First-principles data

crystal; case; method; remark; result
reaction B2* → 2 B* on Ru/Si-terminated CsCl-type RuSi(110); -; RPBE//rev-vdW-DF2; not checked against measurements; reaction energy (each species adsorbed separately) 0.57 eV
H2Se adsorbed on Ru(0001), with a quarter layer of O in hcp hollows (2×2); coverage 0.99 per nm², reacted: split into SeH (on Ru) and H (on Ru), 1 Se-H bond opened; vdW-DF2; "not checked against measurements; other products may be lower"; reactive adsorption energy from the gas (negative if exothermic) -1.20 eV
amorphous SiO2 after drying, with 1.4 free OH/nm² and exposed, strained Si centers; "C atom (bonded to 2 H, C and N; one of 2 alike) of intact adsorbed SiMe3(NEt2), adsorbate coverage of 0.69 per nm²"; PBEsol ΔSCF on r²SCAN+rVV10 geometries; "its lab check passed, but had no case like this; one small patch, and a learned potential made the glass; the surface is metastable, as it has a lower form"; core-level C 1s binding energy (from the vacuum level of the adsorbate-free surface, calibrated to one measured line) 291.78 eV
bare TiN(100) slab; "(2,4-dimethylpentadienyl)(ethylcyclopentadienyl)ruthenium adsorbed on a full inhibitor layer of ethanol (bound by EtOH → C2H5O* + ½ H2; 6.7 per nm²), less one molecule per cell,, simulation cell cross-section 1.78 nm²"; transition-state theory on r²SCAN+rVV10; "not checked against measurements; with estimated vibrations"; log10 of the rate constant of molecular desorption in s⁻¹ (150 °C) 11.7
isolated slab with 6 metal-atom layers built from bulk ferroelectric Pca21 HfO2 in the (001) orientation; polar c axis, 2 F⁻ adsorbed on the positive surface and 2 O replaced by F on the negative surface per 26 Å² cell, faces labeled by the as-cut polarization; r²SCAN+rVV10; "not checked against measurements; the film left that phase as it relaxed, and what it became depends on the search"; "effective coordination number in cation layer 1 (counted from the polarization's positive face) 6.0; effective coordination number in cation layer 2 (counted from the polarization's positive face) 6.7; effective coordination number in cation layer 3 (counted from the polarization's positive face) 6.8; effective coordination number in cation layer 4 (counted from the polarization's positive face) 6.8; effective coordination number in cation layer 5 (counted from the polarization's positive face) 6.7; effective coordination number in cation layer 6 (counted from the polarization's positive face) 6.0"
interstitial F in amorphous In-Ga-Zn-O with an In:Ga:Zn atomic ratio of 1:1:2; site where it relaxes to a fluoride ion in the -1 charge state, d(F–Zn) = 2.27 Å, d(F–In) = 2.29, 2.31 Å, E_F = E_C, μ_F = ½E(F2); HSE06 (relaxed in HSE06); "a learned potential made the glass; not checked against measurements; one site in one model"; formation energy (charge -1) -3.19 eV
amorphous InGaZnO4; "O atom (bonded to 1 In, 1 Ga and 2 Zn; 2.74 Å from the defect) at an O vacancy (charge +2; the missing O was bonded to 1 In and 3 Zn; nearest metals Zn at 2.0 Å, Zn at 2.1 Å, In at 2.3 Å, Zn at 2.6 Å and In at 3.2 Å)"; HSE06 on r²SCAN geometries; "such values missed their lab check; a learned potential made the glass"; quadrupole coupling C_Q of ¹⁷O -1.93 MHz
the gas-phase dissociative ionization e⁻ + IrO2I2 → IrO2I + I⁺ + 2 e⁻; -; CCSD(T)//ωB97X-D3(BJ); "not checked against measurements; some of this molecule's thresholds have a large triples correction; includes a large, rough spin-orbit shift"; thermochemical threshold energy at 0 K 10.59 eV
gas-phase reaction SiMe3(NH2) → SiMe3 + NH2; -; CCSD(T)//PBE0-D3(BJ); not checked against measurements; bond dissociation enthalpy at 298 K 451.4 kJ/mol
CHC on the Si-terminated (10-12) surface of TaSi2; -; rev-vdW-DF2; this method missed its lab check; formation energy (against CH4(g) and H2(g)) 2.13 eV
adsorbate-free wurtzite-type ZnO(10-10); "C atom (in C6H18HfN3; bonded to 3 H and N; one of 6 alike) of the adsorbed product of the step Hf(NMe2)4 → Hf(NMe2)3* + NMe2*, adsorbate coverage of 0.75 per nm²"; r²SCAN on r²SCAN+rVV10 geometries; the product may have lower forms; "Bader charge of C (ground state) 0.41 e; Bader charge of C (with the core hole, counting its charge) -0.75 e; adsorbate's gain of Bader electrons with the core hole (which overstates the charge transfer) 0.21; range of the initial-state C 1s shifts over the like atoms (highest less lowest) 0.74 eV"
the gas-phase ion-pair formation e⁻ + SiH3(OCH2CF3) → SiH3⁺ + OCH2CF3⁻ + e⁻; -; PBE0-D3(BJ)//ωB97X-D3(BJ); not checked against measurements; thermochemical threshold energy at 0 K 10.35 eV